Co2Cu5 (11-20) (R-3m, rhombohedral), 3.7 Å film
functional: DFT (LDA)
workfunction: 4.4 eV